r²SCAN+rVV10 predicts that I-42m Cu2HgGeS4(110) on Fddd Sc2S3(001) has an ideal work of separation of 0.830 J m-2, a shortest interatomic distance across the interface of 2.19 Å and an interface dipole potential of 0.269 eV.
r²SCAN+rVV10 predicts that tetragonal MgF2(100) on top of orthorhombic GeSe(100) has an ideal work of separation of 0.213 J m-2, a shortest interatomic distance across the interface of 2.94 Å and an interface dipole potential of 0.0352 eV.
r²SCAN+rVV10 predicts that P-3m1 BaMg2P2(0001) on P-3m1 AgScSe2(0001), fit 2 has an ideal work of separation of 1.26 J m-2, a shortest interatomic distance across the interface of 2.41 Å and an interface dipole potential of 0.160 eV.
r²SCAN+rVV10 predicts that orthorhombic RuAs2(001) on top of hexagonal MoS2(0001) has an ideal work of separation of 0.738 J m-2, a shortest interatomic distance across the interface of 2.48 Å and an interface dipole potential of -0.446 eV.
r²SCAN+rVV10 predicts that hexagonal Cr2AlC(0001) on top of TiSi2(001) (Fddd), fit 2 has an ideal work of separation of 5.64 J m-2, a shortest interatomic distance across the interface of 2.46 Å and a Φ(Cr2AlC) − Φ(TiSi2) of 1.17 eV.
r²SCAN+rVV10 predicts that P6/mmm Li3N(10-10) on F-43m GaAs(111)B, fit 2 has an ideal work of separation of 1.69 J m-2, a shortest interatomic distance across the interface of 1.85 Å and an interface dipole potential of -2.33 eV.
r²SCAN+rVV10 gives tetragonal BaSrTi2O6(110) [perovskite (100)] on top of cubic KZnF3(100) an ideal work of separation of 2.07 J m-2, a shortest interatomic distance across the interface of 1.95 Å and an interface dipole potential of -2.02 eV.
r²SCAN+rVV10 predicts that hexagonal Ti2AlN(10-10) on top of orthorhombic WP2(010) has an ideal work of separation of 1.78 J m-2, a shortest interatomic distance across the interface of 2.37 Å and a Φ(Ti2AlN) − Φ(WP2) of -0.967 eV.